TlNaCdSnS4 (I-4, no. 82) | DFT-LDA (remark: doubtful: it relaxed to a cell whose proportions differ from the given one's by over 8%) | atomic volume 24.4 Å3/atom
intermetallic Ti3Co2Ir3 (P-62m, no. 189), under uniaxial strain of -3.6% in the [0001] direction | AM05 | mean density of states in a window of roughly ±0.2 eV centred on E_F 1.012 states/eV per atom
InAl2GaAsSb3 (Pm) | hybrid DFT (HSE06) | average electron effective mass 0.13 m_0
In2S2Te (Immm, no. 71) | DFT (PBEsol) | mean density of states in a window of roughly ±0.2 eV centred on E_F 0.258 states/eV per atom | polycrystalline shear modulus in the Voigt-Reuss-Hill approximation 19.07 GPa | aggregate Young's modulus Y (VRH) 49.48 GPa | Poisson's ratio ν_H in the Hill approximation 0.297 | polycrystalline longitudinal sound velocity 3.559 km/s | polycrystalline transverse sound velocity 1.911 km/s
intermetallic LuMo5 (P4/mmm, no. 123) | DFT (r2SCAN) | B_0 186 GPa
TaNb2MoCo2 (Fmm2) | SevenNet-l3i5 (machine-learned potential) | lowest ω_opt(Γ) (< 0 if imaginary) 75.26 cm-1
cubic gallium(III) arsenide, under uniaxial strain of +3% in the [001] direction | r²SCANh | calculated minimum direct band gap 1.248 eV; vs measured: unstrained GaAs (cubic, F-43m): band gap = 1.4 eV (298 K)
YScCS (P-3m1, no. 164) | hybrid DFT (HSE06) | heat of formation -1.47 eV per atom
intermetallic Sc2AgAl (P4/mmm, no. 123), with the lattice vectors of Sc2CuAl | PET-OMat-S (machine-learned potential) (remark: without LO-TO splitting) | top zone-centre optical mode 309 cm-1
W2Al (I4/mcm) | r²SCAN+rVV10 | atomic volume 15.1 Å3/atom
SnGe2Pb2 (Cm) | DFT (r2SCAN) (remark: without LO-TO splitting) | top zone-centre optical mode 240 cm-1
HfW2C3 (hafnium tungsten carbide) (P-3m1, no. 164) | DFT (r2SCAN) | calculated energy band gap 0.00 eV